At the PBE0-D3(BJ) on r2SCAN+rVV10 geometries level, the reaction Ti-O + H2O → Ti-OH + H-O of one molecule with one Ti-O bond in a-TiO₂ (for one representative 2.02 Å Ti–O bond, attacked Ti coordinated by 6 O, leaving O by 3 Ti, at 101° and 138° to the breaking bond) (remark: a learned potential made the glass; the attacked bond doesn't fully break; a higher saddle may lie on the way) shows a computed supercell bandgap at the Γ point in the transition state of 4.86 eV.
At the PBE0-D3(BJ) on r2SCAN+rVV10 geometries level, the reaction Zn-O + H2O → Zn-OH + H-O of one molecule with one Zn-O bond in amorphous Zn2SiO4 (at one 1.9 Å bond picked as typical, with the attacked Zn bonded to 4 O, and the leaving O to 1 Si and 2 Zn at angles of 113° and 119° to the bond) (remark: a learned potential made the glass) shows a computed HOMO–LUMO gap at Γ of the initial molecule-free cell of 4.85 eV and a computed E_g(Γ) of the cell in the reactant complex of 4.64 eV.
According to PBE0-D3(BJ) on r2SCAN+rVV10 geometries, the reaction Hf-O + H2O → Hf-OH + H-O of one molecule with one Hf-O bond in a-Hf₂Si₂O₅N₂ (local environment of one bond selected as typical: 2.11 Å long, 4 O and 2 N on the attacked Hf, 1 Si and 2 Hf on the outgoing O, whose other bonds lie at 97° and 100° to it) (remark: a learned potential made the glass; the attacked bond doesn't fully break; a higher saddle may lie on the way) has a computed supercell bandgap at the Γ point in the transition state of 5.15 eV.
At the r2SCAN+rVV10 level, the reaction Si-O + HF → Si-F + H-O of one molecule with one Si-O bond in a-MgSiO₃ (one representative site: d(Si–O) = 1.61 Å, attacked Si neighbors 4 O, leaving O neighbors 2 Si + 1 Mg, ∠Si–O–X = 126°, 130° from this bond) (remark: a learned potential made the glass; the attacked bond doesn't fully break; a higher saddle may lie on the way) shows a computed supercell bandgap at the Γ point in the transition state of 4.54 eV.
At the PBE0-D3(BJ) on r2SCAN+rVV10 geometries level, the reaction Al-O + H2 → Al-H + H-O of one molecule with one Al-O bond in a-Al₂O₃ (for one representative 1.78 Å Al–O bond, attacked Al coordinated by 5 O, leaving O by 3 Al, at 129° and 136° to the breaking bond) (remark: a learned potential made the glass) shows a computed HOMO–LUMO gap at Γ of the initial molecule-free cell of 6.23 eV and a computed E_g(Γ) of the cell in the reactant complex of 6.32 eV.
According to PBE0-D3(BJ) on r2SCAN+rVV10 geometries, the reaction Si-N + H2O → Si-OH + H-N of one molecule with one Si-N bond in a-SiN:H with 20 at.% H (Si₄₄N₆₂H₂₆ model) (for one representative 1.8 Å Si–N bond, attacked Si coordinated by 4 N, leaving N by 3 Si, at 113° and 140° to the breaking bond) (remark: the glass is a bond-switching model) has a computed HOMO–LUMO gap at Γ of the initial molecule-free cell of 6.19 eV and a computed E_g(Γ) of the cell in the reactant complex of 6.14 eV.
At the PBE0-D3(BJ) on r2SCAN+rVV10 geometries level, the reaction Si-CH3 + H2 → Si-H + CH4 of one molecule with one Si-CH3 bond in hydrogenated amorphous silicon carbonitride (SiCN:H) with 39% H (modelled as Si36N22C28H54) (at one 1.86 Å bond picked for a low transition state, with the attacked Si bonded to 3 N and 1 C, and the leaving C to 3 H and 1 Si at angles of 109°, 112° and 113° to the bond) (remark: the glass is a bond-switching model) shows a computed HOMO–LUMO gap at Γ of the initial molecule-free cell of 5.49 eV, a computed E_g(Γ) of the cell in the reactant complex of 5.57 eV, a computed supercell bandgap at the Γ point in the transition state of 5.46 eV and a computed Γ-point electronic gap of the cell in the reaction's final state of 5.52 eV.
According to PBE0-D3(BJ) on r2SCAN+rVV10 geometries, the reaction Si-CH3 + HBr → Si-Br + CH4 of one molecule with one Si-CH3 bond in methylated silica glass (SiCOH) with three Si atoms for every two methyl groups (simulation cell Si₂₇C₁₈O₄₅H₅₄) (one typical bond, r = 1.84 Å, θ(Si–C–X) = 110°/112°/112°, nearest neighbors of attacked Si: 3 O and 1 C, of leaving C: 3 H and 1 Si) (remark: the glass is a bond-switching model) has a computed HOMO–LUMO gap at Γ of the initial molecule-free cell of 7.97 eV, a computed E_g(Γ) of the cell in the reactant complex of 7.09 eV, a computed supercell bandgap at the Γ point in the transition state of 5.94 eV and a computed Γ-point electronic gap of the cell in the reaction's final state of 7.68 eV.
At the r2SCAN+rVV10 level, the reaction Si-N + HF → Si-F + H-N of one molecule with one Si-N bond in H-containing amorphous SiOCN (11 at.% H, simulated as Si₄₀O₄₀N₁₈C₁₀H₁₄) (one representative bond, length 1.72 Å, reacting Si center with 2 O and 2 N neighbors, departing N with 3 Si at 118° and 118° relative to the bond) (remark: the glass is a bond-switching model) shows a computed HOMO–LUMO gap at Γ of the initial molecule-free cell of 4.34 eV and a computed E_g(Γ) of the cell in the reactant complex of 4.35 eV.
At the PBE0-D3(BJ) on r2SCAN+rVV10 geometries level, the reaction B-N + HF → B-F + H-N of one molecule with one B-N bond in H-containing amorphous SiBCN (8 at.% H, simulated as Si₂₈B₂₄N₅₄C₈H₁₀) (for one representative 1.43 Å B–N bond, attacked B coordinated by 3 N, leaving N by 3 B, at 111° and 123° to the breaking bond) (remark: the glass is a bond-switching model; this glass's gap and easiest reactions may be those of defects; the attacked bond doesn't fully break) shows a computed supercell bandgap at the Γ point in the transition state of 4.11 eV and a computed Γ-point electronic gap of the cell in the reaction's final state of 4.11 eV.
At the r2SCAN+rVV10 level, the reaction Si-CH3 + NH3 → Si-NH2 + CH4 of one molecule with one Si-CH3 bond in Si₂₂C₂₂O₃₃H₆₆ supercell representing low-k OSG (SiCOH) with one terminal methyl per Si (a single 1.84 Å bond, picked for its low TS energy, between the attacked Si (bound to 3 O, 1 C) and the leaving C (bound to 3 H, 1 Si, angles to the bond 111°, 111°, 112°)) (remark: the glass is a bond-switching model) shows a computed HOMO–LUMO gap at Γ of the initial molecule-free cell of 5.89 eV, a computed E_g(Γ) of the cell in the reactant complex of 5.22 eV, a computed supercell bandgap at the Γ point in the transition state of 4.11 eV and a computed Γ-point electronic gap of the cell in the reaction's final state of 5.22 eV.
At the PBE0-D3(BJ) on r2SCAN+rVV10 geometries level, the reaction Ta-O + NH3 → Ta-NH2 + H-O of one molecule with one Ta-O bond in a-Ta₂O₅ (for one representative 2.07 Å Ta–O bond, attacked Ta coordinated by 6 O, leaving O by 3 Ta, at 106° and 106° to the breaking bond) (remark: a learned potential made the glass) shows a computed HOMO–LUMO gap at Γ of the initial molecule-free cell of 5.48 eV and a computed E_g(Γ) of the cell in the reactant complex of 5.42 eV.
According to PBE0-D3(BJ) on r2SCAN+rVV10 geometries, the reaction Si-Si + HF → Si-F + H-Si of one molecule with one Si-Si bond in hydrogenated amorphous silicon, with 10% H (modelled as H12Si108) (at one 2.45 Å bond picked for a low transition state, with the attacked Si bonded to 4 Si, and the leaving Si to 4 Si at angles of 102°, 114° and 118° to the bond) (remark: a learned potential made the glass) has a computed HOMO–LUMO gap at Γ of the initial molecule-free cell of 2.44 eV, a computed E_g(Γ) of the cell in the reactant complex of 2.46 eV and a computed Γ-point electronic gap of the cell in the reaction's final state of 2.52 eV.
At the PBE0-D3(BJ) on r2SCAN+rVV10 geometries level, the reaction B-N + H2 → B-H + H-N of one molecule with one B-N bond in a-BN with sp² hybridization (at one 1.51 Å bond selected for low transition-state and product energies, attacked B coordinated by 3 N, leaving N by 3 B, B–N–B angles of 105° and 135° to the breaking bond) (remark: the glass is a bond-switching model; the highest of 3 saddles) shows a computed supercell bandgap at the Γ point in the transition state of 4.34 eV.
At the PBE0-D3(BJ) on r2SCAN+rVV10 geometries level, the reaction Mg-O + H2O → Mg-OH + H-O of one molecule with one Mg-O bond in a-MgAl₂O₄ (at one 2.27 Å bond chosen for a low-lying TS, where the attacked Mg has 5 O neighbors and the leaving O has 2 Al and 2 Mg, at 86°, 89° and 127° to the bond) (remark: a learned potential made the glass) shows a computed HOMO–LUMO gap at Γ of the initial molecule-free cell of 6.06 eV, a computed E_g(Γ) of the cell in the reactant complex of 6.18 eV, a computed supercell bandgap at the Γ point in the transition state of 6.21 eV and a computed Γ-point electronic gap of the cell in the reaction's final state of 6.23 eV.
At the PBE0-D3(BJ) on r2SCAN+rVV10 geometries level, the reaction Si-N + H2O → Si-OH + H-N of one molecule with one Si-N bond in amorphous Si2N2O (at one 1.75 Å bond picked as typical, with the attacked Si bonded to 4 N, and the leaving N to 3 Si at angles of 109° and 121° to the bond) (remark: a learned potential made the glass; the attacked bond doesn't fully break) shows a computed supercell bandgap at the Γ point in the transition state of 5.73 eV and a computed Γ-point electronic gap of the cell in the reaction's final state of 5.63 eV.
At the PBE0-D3(BJ) on r2SCAN+rVV10 geometries level, the reaction Ti-O + H2O → Ti-OH + H-O of one molecule with one Ti-O bond in amorphous TiSi2O6 (at one 1.75 Å bond picked for a low transition state, with the attacked Ti bonded to 4 O, and the leaving O to 2 Ti at an angle of 99° to the bond) (remark: a learned potential made the glass) shows a computed HOMO–LUMO gap at Γ of the initial molecule-free cell of 5.79 eV and a computed E_g(Γ) of the cell in the reactant complex of 5.95 eV.
At the PBE0-D3(BJ) on r2SCAN+rVV10 geometries level, the reaction Si-CH3 + HF → Si-F + CH4 of one molecule with one Si-CH3 bond in hydrogenated amorphous silicon carbide (SiC:H) with 42% H (modelled as Si40C44H60) (at one 1.88 Å bond picked as typical, with the attacked Si bonded to 4 C, and the leaving C to 3 H and 1 Si at angles of 106°, 108° and 120° to the bond) (remark: the glass is a bond-switching model) shows a computed HOMO–LUMO gap at Γ of the initial molecule-free cell of 4.47 eV, a computed E_g(Γ) of the cell in the reactant complex of 4.46 eV, a computed supercell bandgap at the Γ point in the transition state of 4.20 eV and a computed Γ-point electronic gap of the cell in the reaction's final state of 4.46 eV.
At the PBE0-D3(BJ) on r2SCAN+rVV10 geometries level, the reaction Si-O + HCl → Si-Cl + H-O of one molecule with one Si-O bond in amorphous SiO2 with one OH group to six Si (modelled as Si36O75H6) (at one 1.64 Å bond picked as typical, with the attacked Si bonded to 4 O, and the leaving O to 2 Si at an angle of 132° to the bond) (remark: the glass is a bond-switching model) shows a computed HOMO–LUMO gap at Γ of the initial molecule-free cell of 8.26 eV, a computed E_g(Γ) of the cell in the reactant complex of 7.84 eV and a computed Γ-point electronic gap of the cell in the reaction's final state of 7.84 eV.
According to PBE0-D3(BJ) on r2SCAN+rVV10 geometries, the reaction Si-N + NH3 → Si-NH2 + H-N of one molecule with one Si-N bond in a-Si₃N₄ (for one representative 1.84 Å Si–N bond, attacked Si coordinated by 4 N, leaving N by 3 Si, at 102° and 118° to the breaking bond) (remark: a learned potential made the glass; the molecule is no longer intact at the start) has a computed E_g(Γ) of the cell in the reactant complex of 4.89 eV.
According to PBE0-D3(BJ) on r2SCAN+rVV10 geometries, the reaction Si-H + H2O → Si-OH + H2 of one molecule with one Si-H bond in hydrogenated amorphous silicon carbonitride (SiCN:H) with 21% H (modelled as Si46N32C26H28) (at one 1.49 Å bond picked for a low transition state, with the attacked Si bonded to 1 H, 1 N and 2 C, and the leaving H to 1 Si) (remark: the glass is a bond-switching model; this glass's gap and easiest reactions may be those of defects) has a computed HOMO–LUMO gap at Γ of the initial molecule-free cell of 3.17 eV, a computed E_g(Γ) of the cell in the reactant complex of 3.14 eV, a computed supercell bandgap at the Γ point in the transition state of 3.12 eV and a computed Γ-point electronic gap of the cell in the reaction's final state of 3.15 eV.
According to r2SCAN+rVV10, the reaction Si-O + HBr → Si-Br + H-O of one molecule with one Si-O bond in P-doped silica glass (PSG, atomic P/Si = 1/8, Si₃₂P₄O₇₄ supercell) (for one 1.63 Å Si–O bond chosen for its low-energy transition state, attacked Si coordinated by 4 O, leaving O by 2 Si, Si–O–Si angle 127°) (remark: the glass is a bond-switching model) has a computed HOMO–LUMO gap at Γ of the initial molecule-free cell of 5.94 eV, a computed E_g(Γ) of the cell in the reactant complex of 5.20 eV, a computed supercell bandgap at the Γ point in the transition state of 4.58 eV and a computed Γ-point electronic gap of the cell in the reaction's final state of 5.43 eV.
At the r2SCAN+rVV10 level, the reaction Si-O + HF → Si-F + H-O of one molecule with one Si-O bond in a-Si₄O₅N₂ (scissile bond of 1.64 Å chosen to give a low-energy transition structure, attacked Si center bearing 3 O and 1 N, departing O 2-fold coordinated by Si with a bond angle of 94°) (remark: a learned potential made the glass) shows a computed HOMO–LUMO gap at Γ of the initial molecule-free cell of 3.99 eV, a computed E_g(Γ) of the cell in the reactant complex of 4.05 eV, a computed supercell bandgap at the Γ point in the transition state of 4.12 eV and a computed Γ-point electronic gap of the cell in the reaction's final state of 3.93 eV.
According to PBE0-D3(BJ) on r2SCAN+rVV10 geometries, the reaction Si-O + NH3 → Si-NH2 + H-O of one molecule with one Si-O bond in amorphous SiOₓ with x = 1.75 (modelled as Si40O70) (at one 1.63 Å bond picked as typical, with the attacked Si bonded to 3 O and 1 Si, and the leaving O to 2 Si at an angle of 144° to the bond) (remark: the glass is a bond-switching model) has a computed HOMO–LUMO gap at Γ of the initial molecule-free cell of 6.75 eV, a computed E_g(Γ) of the cell in the reactant complex of 6.74 eV, a computed supercell bandgap at the Γ point in the transition state of 6.69 eV and a computed Γ-point electronic gap of the cell in the reaction's final state of 6.81 eV.
At the PBE0-D3(BJ) on r2SCAN+rVV10 geometries level, the reaction Hf-O + H2 → Hf-H + H-O of one molecule with one Hf-O bond in a-HfO₂ (one bond chosen for product stability, 1.91 Å long, coordination 6 O at the attacked Hf and 2 Hf at the leaving O, angle at that O 140°) (remark: a learned potential made the glass) shows a computed HOMO–LUMO gap at Γ of the initial molecule-free cell of 6.33 eV and a computed E_g(Γ) of the cell in the reactant complex of 6.31 eV.
According to PBE0-D3(BJ) on r2SCAN+rVV10 geometries, the reaction Sr-O + H2O → Sr-OH + H-O of one molecule with one Sr-O bond in a-SrTiO₃ (at one 2.76 Å bond chosen for a low-lying TS, where the attacked Sr has 7 O neighbors and the leaving O has 2 Ti and 2 Sr, at 93°, 95° and 135° to the bond) (remark: a learned potential made the glass; the attacked bond doesn't fully break) has a computed supercell bandgap at the Γ point in the transition state of 5.45 eV and a computed Γ-point electronic gap of the cell in the reaction's final state of 5.42 eV.
At the r2SCAN+rVV10 level, the reaction Al-O + NH3 → Al-NH2 + H-O of one molecule with one Al-O bond in amorphous HfAl2O5 (at one 1.79 Å bond picked as typical, with the attacked Al bonded to 4 O, and the leaving O to 1 Al and 2 Hf at angles of 120° and 128° to the bond) (remark: a learned potential made the glass; the attacked bond doesn't fully break; a higher saddle may lie on the way) shows a computed supercell bandgap at the Γ point in the transition state of 4.29 eV.
At the PBE0-D3(BJ) on r2SCAN+rVV10 geometries level, the reaction B-O + HF → B-F + H-O of one molecule with one B-O bond in borophosphosilicate glass with three B and two P to 14 Si (modelled as Si28B6P4O75) (at one 1.35 Å bond picked as typical, with the attacked B bonded to 3 O, and the leaving O to 1 B and 1 Si at an angle of 142° to the bond) (remark: the glass is a bond-switching model; the highest of 2 saddles) shows a computed supercell bandgap at the Γ point in the transition state of 7.76 eV.
At the PBE0-D3(BJ) on r2SCAN+rVV10 geometries level, the reaction In-O + H2O → In-OH + H-O of one molecule with one In-O bond in a-InGaZnO₄ (for one 2.12 Å bond chosen for a low-energy transition state, attacked In bonded to 6 O, leaving O bonded to 1 Zn and 2 In at 116° and 138° to that bond) (remark: a learned potential made the glass) shows a computed HOMO–LUMO gap at Γ of the initial molecule-free cell of 3.24 eV and a computed E_g(Γ) of the cell in the reactant complex of 3.44 eV.
At the PBE0-D3(BJ) on r2SCAN+rVV10 geometries level, the reaction Al-O + NH3 → Al-NH2 + H-O of one molecule with one Al-O bond in a-Zr₂Al₂O₇ (local geometry of one site picked for a low-energy final state: 1.79 Å bond from the attacked Al (4 O ligands) to the leaving O (bound to 2 Al and 1 Zr, angles to the bond 112° and 135°)) (remark: a learned potential made the glass) shows a computed HOMO–LUMO gap at Γ of the initial molecule-free cell of 6.10 eV and a computed E_g(Γ) of the cell in the reactant complex of 6.04 eV.
According to r2SCAN+rVV10, the reaction Si-O + NH3 → Si-NH2 + H-O of one molecule with one Si-O bond in a-Al₂SiO₅ (one representative site: d(Si–O) = 1.66 Å, attacked Si neighbors 4 O, leaving O neighbors 1 Si + 2 Al, ∠Si–O–X = 106°, 116° from this bond) (remark: a learned potential made the glass; the attacked bond doesn't fully break) has a computed supercell bandgap at the Γ point in the transition state of 4.47 eV and a computed Γ-point electronic gap of the cell in the reaction's final state of 4.51 eV.
At the PBE0-D3(BJ) on r2SCAN+rVV10 geometries level, the reaction Si-O + HBr → Si-Br + H-O of one molecule with one Si-O bond in amorphous organosilicate dielectric (SiCOH) with a CH₂ bridge fraction of 0.25 (model composition Si₃₂C₁₆O₄₈H₃₂) (one bond chosen for product stability, 1.62 Å long, coordination 4 O at the attacked Si and 2 Si at the leaving O, angle at that O 131°) (remark: the glass is a bond-switching model) shows a computed HOMO–LUMO gap at Γ of the initial molecule-free cell of 7.13 eV, a computed E_g(Γ) of the cell in the reactant complex of 7.20 eV and a computed Γ-point electronic gap of the cell in the reaction's final state of 7.13 eV.